## YSc$_5$N$_6$ (P2/m, No. 10), neutral nitrogen vacancy defect (site 2 of 4), simulation box of 24 atoms
r2SCAN results
average displacement of first-nearest-neighbor atoms away from the defect site: 0.072 Å
largest displacement of a host atom: 0.086 Å

## tantalum trialuminide, (100) film, approximately 8 Å thick
r2SCAN results
work function φ: 4.4 eV